{"formula": "SiH2Br2", "sg": "C2/c", "xc": "r2SCANh", "computed direct gap Eg,dir [eV]": 6.076}
{"formula": "Pd5Ni4", "sg": "Immm", "case": "ferromagnetic", "xc": "r2SCAN", "volume per atom [Å³ per atom]": 13.3}
{"formula": "Ni2GeSi", "sg": "P21/m", "case": "(001) biaxial strain, ε∥ = +2%, ε⊥ = 0", "xc": "r2SCAN", "mean NN distance [Å]": 2.314, "distance from silicon to the closest atom in its first coordination shell [Å]": 2.283, "d_max from Si to its first coordination shell [Å]": 2.438}
{"formula": "Lu6O3N2", "sg": "C2/m", "xc": "HSE06", "electronic density of states near the Fermi level (within about 0.4 eV) [states/eV per atom]": 0.287}
{"formula": "BaNiF6 (barium hexafluoronickelate(IV))", "sg": "R-3m", "case": "(0001) biaxial strain, ε∥ = +4.5%, ε⊥ = 0", "xc": "PBEsol", "average in-plane normal stress (+ tensile, − compressive) [GPa]": 3.497}
{"formula": "FeNi4PdSb", "sg": "P4/mmm", "xc": "PBEsol", "ΔHf [eV per atom]": -0.05}
{"formula": "Ti2NbSiGe5", "sg": "C2", "case": "under 2 GPa", "xc": "HSE03", "electronic density of states near the Fermi level (within about 0.2 eV) [states/eV per atom]": 0.272}
{"formula": "MgHg2S3", "sg": "Cc", "xc": "PBEsol", "electron effective mass m* [m_0]": 0.09}
{"formula": "NbRu5NiAl5", "sg": "I-4m2", "xc": "MS0", "volume per atom [Å³ per atom]": 13.4}
{"formula": "CuClI", "sg": "P-1", "case": "uniaxially strained by +0.75% along [100]", "xc": "r2SCAN+D3(BJ)", "cell length a [Å]": 4.130, "b-axis length [Å]": 6.435, "length of lattice vector c [Å]": 6.699, "density [g cm⁻³]": 4.841, "mean NN distance [Å]": 2.371, "distance from chlorine to the closest atom in its first coordination shell [Å]": 2.279}
{"formula": "ZrHf2Se4Te2", "sg": "P3m1", "xc": "rev-vdW-DF2", "volume per atom [Å³ per atom]": 26.5}
{"formula": "Ga3BPAs2Sb", "sg": "P1", "xc": "r2SCAN", "ΔHf [eV per atom]": -0.22}
{"formula": "Li2CdGeSe3Te", "sg": "Cm", "xc": "SOGGA", "volume per atom [Å³ per atom]": 25.1}
{"formula": "Nb3Ru5Ni4", "sg": "Pmmm", "xc": "PBEsol", "electronic density of states near the Fermi level (within about 0.4 eV) [states/eV per atom]": 0.838, "G_VRH [GPa]": 130.2, "Young's modulus (Voigt–Reuss–Hill average) [GPa]": 336.1, "νH": 0.291, "isotropic aggregate VP [km/s]": 6.438, "speed of sound (shear waves, polycrystal) [km/s]": 3.497}
{"formula": "In5GaTe8", "sg": "I-4", "xc": "HSE06", "electronic density of states near the Fermi level (within about 0.4 eV) [states/eV per atom]": 0.254}
{"formula": "Ti4NiAl5", "sg": "P4/mmm", "xc": "PET-OMat-S (machine-learned potential)", "lowest Γ-point phonon frequency excluding acoustic modes (imaginary reported as negative) [1/cm]": 86.07}
{"formula": "CaZnGa3", "sg": "I-4m2", "xc": "HSE06", "ΔHf [eV per atom]": -0.40}
{"formula": "ZnSnCl6", "sg": "P312", "xc": "PBEsol", "remark": "doubtful", "mean clamped-ion dielectric constant": 4.670, "mean long-wavelength refractive index": 2.161}
{"formula": "LaLuO3 (lanthanum lutetium oxide)", "sg": "P3m1", "xc": "PBEsol", "remark": "without LO-TO splitting", "ω_max(Γ) [1/cm]": 517}
{"formula": "MgNbCu2", "sg": "Fm-3m", "xc": "PET-OMat-S (machine-learned potential)", "remark": "without LO-TO splitting", "ω_max(Γ) [1/cm]": 287}
{"formula": "Sn3P4", "sg": "P-43m", "case": "(111) biaxial strain, ε = +1.6%", "xc": "HSE06", "cell length a [Å]": 5.641, "density [g cm⁻³]": 4.441, "mean NN distance [Å]": 2.539, "distance from tin to the closest atom in its first coordination shell [Å]": 2.536, "d_max from Sn to its first coordination shell [Å]": 2.558, "out-of-plane strain ε⊥ for the (111) orientation [%]": -0.588}
{"formula": "C6N6O3", "sg": "P21", "case": "under 2 GPa", "xc": "HLE16", "computed direct gap Eg,dir [eV]": 2.961}
{"formula": "SiO2 (silica)", "sg": "P212121", "case": "(001) biaxial strain, ε = -1%", "xc": "PBEsol", "mh* (harmonic average over directions) [m_0]": 1.849, "strain energy [meV per atom]": 0.744, "average in-plane normal stress (+ tensile, − compressive) [GPa]": -0.369}
{"formula": "Sc3PtGaAl2SnGe", "sg": "Ima2", "xc": "r2SCAN", "electronic density of states near the Fermi level (within about 0.4 eV) [states/eV per atom]": 0.434}
{"formula": "ZnHg4S2Se3", "sg": "Imm2", "xc": "PET-MAD-S 1.6 (machine-learned potential)", "compression modulus [GPa]": 52}
{"formula": "TiMo5Al2", "sg": "P-4m2", "xc": "SCAN", "volume per atom [Å³ per atom]": 15.2}
{"formula": "SrZn3Ga", "sg": "I4mm", "xc": "HSE06", "remark": "doubtful: it includes the strain energy of another functional's geometry", "ΔHf [eV per atom]": -0.27}
{"formula": "CrPt12Zn3", "sg": "P4/mmm", "case": "(001) biaxial strain, ε = -1%", "xc": "r2SCAN", "electronic density of states near the Fermi level (within about 0.4 eV) [states/eV per atom]": 0.787, "spin polarization near the Fermi level [%]": 13.28, "maximum site-projected spin moment [μ_B]": 2.998, "strain energy [meV per atom]": 2.686, "average in-plane normal stress (+ tensile, − compressive) [GPa]": -3.044}
{"formula": "HfNb3In2", "sg": "P1", "case": "(001) biaxial strain, ε∥ = -3%, ε⊥ = 0", "xc": "optB88-vdW", "electronic density of states near the Fermi level (within about 0.4 eV) [states/eV per atom]": 0.740}
{"formula": "ZrTiVN3", "sg": "P3m1", "case": "(11-20) biaxial strain, ε = -1.5%", "xc": "r2SCAN", "computed bandgap energy [eV]": 0.00}
{"formula": "RuNiPtAl", "sg": "F-43m", "xc": "PBEsol", "volume per atom [Å³ per atom]": 13.3}
{"formula": "wolframite-type NiMoO4", "sg": "P2/c", "case": "spins 120° spiral", "xc": "PBEsol", "magnetic moment per atom [μ_B/atom]": 0.00}